{"compound": "Rb2ZrO(P2O7)", "space_group": "#62", "method": "DFT-r2SCAN", "volume [Å³ per atom]": 18.3}
{"compound": "Pd7Au5", "space_group": "#123", "system": "non-spin-polarized", "method": "DFT-r2SCAN", "density [g/cm³]": 14.99, "cohesive energy [eV/atom]": 3.89, "states at Fermi level [per eV per atom]": 0.82}